formula  space group  system  method  lowest Γ-point phonon frequency excluding acoustic modes (imaginary reported as negative) [1/cm]
MgLi5  P-62m  on the lattice of MgSn5  SevenNet-0 (machine-learned potential)  107.0
Na2LiBi  P63/mmc  -  PBEsol  39.71
beta-V2O5  -  +2.4% equibiaxial strain in (001)  HSE06+D3(BJ)  93.22
Ba4CoCuAg2N2  I4/mmm  -  r2SCAN  -26.08
HgGaCl4  P-1  -  rVV10  26.37
TiCoGe  P63/mmc  on the lattice of MnCoGe  PET-OMat-S (machine-learned potential)  107.4
L21 TiPd2In  -  -  PET-OMAD-S (machine-learned potential)  91.64
AuFe2Zn  P4/mmm  -  optB88-vdW  116.9